Simulation summary

NiVF₆ in P1̄, #2 by r2SCAN+U → ΔHf -2.75 eV atom⁻¹
Sr₃SnSe₄ in Pmn2₁, #31 by r²SCAN → ΔHf -1.89 eV atom⁻¹